DFT results

- PbSn3S4O16F8 [P1, triclinic]: r²SCAN+rVV10 energy separation to the next conduction band at the CBM 1.68 eV, closest approach in energy of the top valence band to the next lower band around the VBM 0.02 eV, smallest principal effective mass of holes 6.11 m_e, maximum eigenvalue of the hole effective-mass tensor 23.69 m_e, depth of the highest opposite-spin valence state below the valence band maximum 0.00 eV, splitting between the top two valence bands at the VBM 0.11 eV
- Be2Si2C3 [I-4m2, tetragonal]: r²SCAN energy separation to the next conduction band at the CBM 2.52 eV, closest approach in energy of the top valence band to the next lower band around the VBM 0.00 eV, smallest principal effective mass of holes 0.48 m_e, maximum eigenvalue of the hole effective-mass tensor 0.69 m_e, depth of the highest opposite-spin valence state below the valence band maximum 0.00 eV, splitting between the top two valence bands at the VBM 1.00 eV